First-principles data

Calculations on Sc4GaAlAs6 in No. 156 with PBE yield a harmonic mean of the directional hole effective masses of 0.257 mₑ.